Simulation summary

InAl3P3Sb [P3m1] by rev-vdW-DF2 => elastic stiffness coefficient c13 32.68 GPa, elastic stiffness coefficient c33 142.0 GPa, elastic stiffness coefficient c44 28.55 GPa, Poisson's ratio from the Hill-averaged bulk and shear moduli 0.271, Vickers hardness (empirical model) 5.401 GPa, longitudinal acoustic velocity (polycrystalline average) 5.701 km s⁻¹